DFT results

Crystal & Symmetry & System & Functional & Average volume per atom [Å^3/atom] \\
\hline
Ni$_4$SnBiSb$_2$ & Pmm2 & 2 + 2 superlattice & GGA-PBEsol & 16.7 \\